Calculations on a (10$\bar{1}$0)-oriented surface of PtSb$_2$ in P$\bar{3}$m1, #164 (10.4 Å film) with PBE+D3(BJ)-ATM+SOC (remark: doubtful: it includes the strain energy of another functional's geometry) yield a surface energy per unit area of 0.99 J m-2.
With r²SCAN+D3(BJ), we obtain for a (001)-oriented surface of villiaumite (NaF) (4.5 Å film) (remark: doubtful: it includes the strain energy of another functional's geometry) a surface energy per unit area of 0.51 J m-2.
Calculations on a (010)-oriented surface of Ag$_3$In$_2$BiO$_6$ in C2/m, #12 (15.3 Å film) with GGA-PBEsol yield a surface energy per unit area of 0.83 J m-2.
Calculations on a (100)-oriented surface of ordered TiSi$_{0.5}$Ge$_{0.5}$ in C2/m, #12 (8.7 Å film) with LDA (remark: doubtful: it includes the strain energy of another functional's geometry) yield a surface energy per unit area of 1.37 J m-2.
With r²SCAN, we obtain for a (100)-oriented surface of TiNbCu$_2$ in P2/m, #10 (9.6 Å film) (remark: doubtful: it includes the strain energy of another functional's geometry) a surface energy per unit area of 2.24 J m-2.
With MACE-MPA-0 (machine-learned potential), we obtain for a (11$\bar{2}$0)-oriented surface of InGa$_2$As$_3$ in P3m1, #156 (8.4 Å film) a surface energy per unit area of 0.47 J m-2.
Calculations on the (11-20) surface of HfSe in P-6m2 (8.7 Å film) with SevenNet-l3i5 (machine-learned potential) yield a surface energy per unit area of 1.05 J m-2.
Calculations on a (100)-oriented surface of IrPtSi$_2$ in Pmn2$_1$, #31 (7.1 Å film) with vdW-DF-cx (remark: doubtful: it includes the strain energy of another functional's geometry) yield a surface energy per unit area of 2.34 J m-2.
Calculations on the (10-10) surface of wurtzite BP in P63mc (11.0 Å film) with GGA-PBEsol yield a surface energy per unit area of 1.67 J m-2.
Calculations on the (010) surface of TaTiO4 in Cmmm (3.4 Å film) with vdW-DF-C09 (remark: doubtful: it includes the strain energy of another functional's geometry) yield a surface energy per unit area of 1.21 J m-2.
With GGA-PBEsol, we obtain for a (010)-oriented surface of ordered W$_{0.5}$Mo$_{0.5}$ in Cmme, #67 (8.9 Å film) a surface energy per unit area of 3.33 J m-2.
With GGA-PBEsol, we obtain for the (001) surface of rock-salt ZrN in Fm-3m (15.9 Å film) a surface energy per unit area of 1.61 J m-2.
Measurements on TiO2 (rutile, P42/mnm) find a mean surface energy of 2.2 J/m² (calorimetry). With PET-OMat-S+D3(BJ) (machine-learned potential), we obtain for the (001) surface of TiO2-II in Pbcn (7.3 Å film) a surface energy per unit area of 1.52 J m-2.
Calculations on the (001) surface of fcc Yb in Fm-3m (5.4 Å film) with r²SCAN yield a surface energy per unit area of 0.51 J m-2.
Experiment gives InP (F-43m) a surface energy of 0.86 J/m² (single crystal, (110) face, indentation bend fracture). With Vashishta (force field), we obtain for a (10$\bar{1}$0)-oriented surface of wurtzite InP in P6$_3$mc, #186 (14.5 Å film) a surface energy per unit area of 0.50 J m-2.
With r²SCAN, we obtain for a (11$\bar{2}$0)-oriented surface of CrMo$_3$C$_2$N$_2$ in P$\bar{6}$m2, #187 (4.2 Å film) (remark: doubtful: it includes the strain energy of another functional's geometry) a surface energy per unit area of 2.95 J m-2.